Simulation summary

Within ωB97X-D3(BJ), the gas-phase oxidative addition CoCp(CO) + CH3OH → CoH(CH3O)Cp(CO) is found to have an atomic charge of Co in the first reactant from Hirshfeld population analysis of 0.15 e, a reacting O-H bond distance in reactant 2 of 0.96 Å, an O–H Mayer bond order in the second reactant (reacting bond) of 0.98 and a Hirshfeld atomic charge q(O) in the second reactant of -0.26 e.